Simulation summary

Formula & Space group & Case & Theory & Remark & Result \\
\hline
SrSnS$_3$ & Pm$\bar{3}$m & - & r2SCAN & - & density of states within about 0.2 eV of the Fermi level 0.395 states/eV per atom \\
La$_6$CoSn$_2$ & P$\bar{6}$2m & -0.75% (0001) biaxial strain & v2-sregTM & - & density of states within about 0.2 eV of the Fermi level 1.369 states/eV per atom \\
Y$_2$FeC & Immm & -1% (001) biaxial strain & PBEsol+SOC & - & density of states within about 0.2 eV of the Fermi level 0.786 states/eV per atom; largest spin moment on one atom 0.783 μB; largest orbital moment on one atom, in size 0.012 μB \\
YSe & Fm$\bar{3}$m & at the lattice parameters of YPo & LDA & - & density of states within about 0.2 eV of the Fermi level 0.716 states/eV per atom; mean Fermi velocity 6.322 10⁵ m/s \\
TiCoGe & P6$_3$mc & - & TM & - & density of states within about 0.2 eV of the Fermi level 1.030 states/eV per atom; energy relative to the P-62m structure 57.20 meV/atom \\
NiAs-type NbS & - & [11$\bar{2}$0] axis strained by -2.25%, remaining dimensions unchanged & LDA & - & density of states within about 0.2 eV of the Fermi level 0.667 states/eV per atom; mean Fermi velocity 5.162 10⁵ m/s \\
CoNiSn & P$\bar{6}$2m & - & r²SCAN+rVV10 & - & density of states within about 0.2 eV of the Fermi level 0.945 states/eV per atom \\
CaCoPtSi2 & I-4m2 & - & r2SCAN & - & density of states within about 0.2 eV of the Fermi level 0.403 states/eV per atom; spin polarisation near the Fermi level 18.67 %; shear modulus (Hill average) 69.00 GPa; Young's modulus (Hill average) 173.1 GPa; elastic constant C11 209.3 GPa; elastic constant C12 47.76 GPa \\
Nb$_4$CrCuB$_4$ & P4/m & - & SCAN+rVV10 & - & density of states within about 0.2 eV of the Fermi level 0.219 states/eV per atom \\
TiMo$_4$ & I4/m & - & AM05 & - & density of states within about 0.2 eV of the Fermi level 0.621 states/eV per atom \\
SnGePb$_4$ & Cm & -3% [010] uniaxial strain & WC & - & density of states within about 0.2 eV of the Fermi level 0.223 states/eV per atom \\
ZnSb2 & P-3m1 & - & LDA & - & density of states within about 0.2 eV of the Fermi level 0.432 states/eV per atom; mean Fermi velocity 8.661 10⁵ m/s \\
PtNb$_2$S$_6$ & C2/m & under 4.5 GPa & r²SCAN+D3(BJ) & - & density of states within about 0.2 eV of the Fermi level 0.140 states/eV per atom \\
Ag$_2$B & P6$_3$/mmc & - & LDA & - & density of states within about 0.2 eV of the Fermi level 0.339 states/eV per atom \\
La$_3$LuBiSb$_3$ & Amm2 & - & PBEsol & - & density of states within about 0.2 eV of the Fermi level 0.154 states/eV per atom \\
Y$_2$ZrIr$_3$ & P4/mmm & - & LAK & - & density of states within about 0.2 eV of the Fermi level 0.432 states/eV per atom \\
tetragonal TaRu & - & under 12 GPa & PBEsol & - & density of states within about 0.2 eV of the Fermi level 0.959 states/eV per atom; mean Fermi velocity 5.170 10⁵ m/s \\
W$_3$Si$_4$ & I4/mmm & - & r²SCAN+SOC & - & density of states within about 0.2 eV of the Fermi level 0.169 states/eV per atom \\
Fe2In3 & P-3m1 & +1% biaxial strain in the (0001) plane & HSE06 & - & density of states within about 0.2 eV of the Fermi level 0.253 states/eV per atom; spin polarisation near the Fermi level -8.52 %; largest spin moment on one atom 2.926 μB; energy relative to the unstrained cell 2.034 meV/atom; mean in-plane stress, positive in tension 1.598 GPa \\
Pd$_3$Ag$_2$Pb & Cmmm & - & HSE06 & - & density of states within about 0.2 eV of the Fermi level 0.208 states/eV per atom \\
CoNi$_2$CuSn$_4$ & P3m1 & sheared by +1.12% between the [0001] and [11$\bar{2}$0] axes & rVV10 & - & density of states within about 0.2 eV of the Fermi level 0.588 states/eV per atom \\
Mg$_3$Cu$_2$In$_2$ & R$\bar{3}$m & - & r²SCAN+rVV10 & - & density of states within about 0.2 eV of the Fermi level 0.265 states/eV per atom \\
HfZr$_4$C$_4$As & I4/mmm & - & N12 & - & density of states within about 0.2 eV of the Fermi level 0.207 states/eV per atom \\
CrTi$_2$HfN$_4$ & R3m & under 2 GPa & OFR2 & - & density of states within about 0.2 eV of the Fermi level 0.315 states/eV per atom; spin polarisation near the Fermi level -22.48 %; largest spin moment on one atom 2.269 μB \\
MnCo2Mg3 & P4/mmm & on the lattice of MnCo2Tl3 & HISS & - & density of states within about 0.2 eV of the Fermi level 0.345 states/eV per atom; spin polarisation near the Fermi level -15.02 %; largest spin moment on one atom 4.828 μB \\
YPdHg & P$\bar{6}$2m & - & SCAN & - & density of states within about 0.2 eV of the Fermi level 0.616 states/eV per atom \\
CaCoSb$_2$ & P4/nmm & under 6 GPa & HSE06 & - & density of states within about 0.2 eV of the Fermi level 0.246 states/eV per atom; spin polarisation near the Fermi level 30.80 %; largest spin moment on one atom 1.762 μB \\
Fe$_2$WCSn & P4/mmm & +1% (001) biaxial strain & r²SCAN+rVV10 & - & density of states within about 0.2 eV of the Fermi level 0.547 states/eV per atom; spin polarisation near the Fermi level -70.92 %; largest spin moment on one atom 2.243 μB; orbital moment of the most magnetic element 0.083 μB; energy relative to the unstrained cell 3.696 meV/atom; mean in-plane stress, positive in tension 4.426 GPa \\
A15 V$_3$Rh & - & - & OFR2 & doubtful & density of states within about 0.2 eV of the Fermi level 0.740 states/eV per atom \\
BiTe & Fm$\bar{3}$m & +0.75% (001) biaxial strain & HSE06 & - & density of states within about 0.2 eV of the Fermi level 0.753 states/eV per atom; mean Fermi velocity 12.64 10⁵ m/s \\
Ni$_3$Au$_2$AgIn$_2$ & Amm2 & at the lattice parameters of Ni$_3$Au$_2$AgBi$_2$ & r2SCAN & - & density of states within about 0.2 eV of the Fermi level 0.682 states/eV per atom \\
Fe4Co3Ni & Pmmm & - & PBEsol & - & density of states within about 0.2 eV of the Fermi level 1.002 states/eV per atom; spin polarisation near the Fermi level -70.99 %; largest spin moment on one atom 2.698 μB; magnetocrystalline anisotropy (positive for an easy axis) -0.006 meV/atom; magnetocrystalline anisotropy per volume (positive for an easy axis) -0.091 MJ/m³; orbital moment of the most magnetic element 0.054 μB \\